Computed values

We ran LDA (CP2K, on a learned potential's structure) on the O-doped Cu Σ7(123) grain boundary (dopant on the large-volume substitutional site, vacancy on the small-volume site) and found that its area-specific resistance is 0.716 fΩ m².
We ran LDA (SIESTA, unrelaxed, basis: single-ζ polarised, mesh ang: 24, reach ang: 9, transmission mesh ang: 130) on the Cu Σ17(530) GB (form II) and found that its area-specific resistance is 0.204 fΩ m².
We ran r²SCAN (CP2K, on a learned potential's structure, mesh ang: 27, transmission mesh ang: 130) on a (112̄4) grain boundary in Ru with interstitial C at site 3 and found that its area-specific resistance is 0.646 fΩ m².
When a Cu Σ3(111) grain boundary with C at interstitial site 1 (3-fold supercell) is calculated with LDA (SIESTA, on a learned potential's structure, basis: double-ζ polarised, mesh ang: 28, reach ang: 12, transmission mesh ang: 130), the area-specific resistance is 0.485 fΩ m².